Calculated properties

DFT-HSE06 gives the Cl_O–O_i center in sapphire (alumina) (q = 0, S = 1/2, approximately C1 symmetry) (remark: this charge is never the stable one) a total spin-up minus spin-down population of the Al atoms of -0.02 electrons, a total spin-up minus spin-down population of the Cl atoms of 0.00 electrons and a total spin-up minus spin-down population of the O atoms of 1.02 electrons. DD-PBE0 on HSE06 geometries predicts that Hf on Al's site in wurtzite AlN [P63mc] (charge -1, spin 1, about Cs symmetry) (remark: the ground state is unsure) has a total spin-up minus spin-down population of the Al atoms of 0.69 electrons, a total spin-up minus spin-down population of the Hf atoms of 0.71 electrons and a total spin-up minus spin-down population of the N atoms of 0.61 electrons.